{"compound": "Cr7Ge", "space_group": "Im-3m", "system": "dopants on mutually distant sites", "method": "r2SCAN+SOC", "remark": "doubtful: the run may have ended in a false, metastable or unconverged electronic or spin state", "density of electronic states g(E) within roughly 0.4 eV on either side of the Fermi level [states/eV per atom]": 0.989, "net μ_spin per cell [Bohr magnetons]": 2.147, "max. atomic spin moment m_s [Bohr magnetons]": 0.435, "magnitude of the largest atomic orbital magnetic moment [Bohr magnetons]": 0.002}
{"compound": "NaRb5O2Te", "space_group": "P4/mmm", "system": "neutral point defect Te_Na, relative to the pure elements, supercell of 36 atoms", "method": "HSE06", "remark": "doubtful: it includes the strain energy of another functional's geometry", "defect formation energy [eV]": -0.52}
{"compound": "Ag2CaSr", "space_group": "Pmma", "system": "neutral point defect Vac_Ag (next to 2 Ag, 6 Ca and 1 Sr), relative to the pure elements, supercell of 32 atoms", "method": "MACE-MPA-0 (machine-learned potential)", "defect formation energy [eV]": 0.83}
{"compound": "Ga3In4P3As4", "space_group": "Cm", "system": "neutral point defect P_Ga (site 1 of 3), relative to the pure elements, supercell of 42 atoms", "method": "GGA-PBEsol", "remark": "doubtful: it relaxed to a cell whose proportions differ from the given one's by over 8%", "defect formation energy [eV]": 2.15}
{"compound": "Gd2YZn6Al6", "space_group": "Fmmm", "method": "r²SCAN", "theoretical E_gap [eV]": 0.00}
{"compound": "ZnCd2MgS4", "space_group": "P-42m", "method": "HSE06", "theoretical E_gap [eV]": 2.85}
{"compound": "TlK2Br3", "space_group": "Immm", "system": "(001)-oriented surface, slab thickness = 7.0 Å", "method": "WC", "remark": "doubtful: it includes the strain energy of another functional's geometry", "γ_surf [J/m²]": 0.22}
{"compound": "AuRu2Y3", "space_group": "P4/mmm", "system": "(110)-oriented surface, slab thickness = 9.6 Å", "method": "HISS", "theoretical E_gap [eV]": 0.00}
{"compound": "InCuNi2", "space_group": "I4/mmm", "method": "optB88-vdW", "E_form [eV per atom]": -0.01}
{"compound": "AuKSe2", "space_group": "P4/mbm", "system": "neutral point defect Vac_Au, calculated in a cell of 32 atoms", "method": "r²SCAN", "average outward relaxation of the first-neighbor shell around the defect [angstrom]": -0.491, "maximum atomic displacement in the host lattice [angstrom]": 0.525}
{"compound": "In3Zr5", "space_group": "P6_3/mcm", "system": "neutral point defect Vac_Zr (8-fold site), calculated in a cell of 32 atoms", "method": "HSE06", "density of electronic states g(E) within roughly 0.4 eV on either side of the Fermi level [states/eV per atom]": 0.759}
{"compound": "D019 SnTi3", "space_group": "P6_3/mmc", "system": "point defect Ag_Sn, doped with 25% silver", "method": "r²SCAN", "remark": "doubtful: the average over energy may be far from the value at the Fermi level itself, and can even change the other way", "density of electronic states g(E) within roughly 0.4 eV on either side of the Fermi level [states/eV per atom]": 1.088}
{"compound": "Sr2CaAg6", "space_group": "P6/mmm", "system": "(10-10) surface, 21.2 Å film", "method": "GGA-PBEsol", "γ_surf [J/m²]": 0.81}
{"compound": "PtVSe4", "space_group": "C2/m", "method": "r2SCAN+D3(BJ)", "total magnetic moment per atom [μ_B/atom]": 0.17}
{"compound": "CuV4Te8", "space_group": "F-43m", "system": "(001)-oriented surface, slab thickness = 10.7 Å", "method": "GGA-PBEsol", "total magnetic moment per atom [μ_B/atom]": 0.44}
{"compound": "Ni3Pt4Co2", "space_group": "C2/m", "method": "HSE06", "remark": "doubtful: it includes the strain energy of another functional's geometry", "E_form [eV per atom]": -0.35}